We ran HISS on an N dangling bond (backed by three Ga) near the interface of SiO2 on GaN(1-100) (0.9 Å into the GaN from interface 2) (remark: one site in one model; the same calculation in HSE06 failed its lab check on Si and SiC) and found that its E(0/-1) − E_V, with E_V of GaN is 1.96 eV.

We ran HISS on a Ga vacancy near the interface of Al2O3 on GaN(0001) (0.8 Å into the GaN from interface 1, the Ga face, (0001), of GaN against Al2O3, at a site bonded to 3 N + 1 O) (remark: one site in one model; a metastable level in HSE06; a broken-symmetry spin state; the same calculation in HSE06 missed its lab check) and found that its E(0/-1) − E_V, with E_V of GaN is 1.65 eV.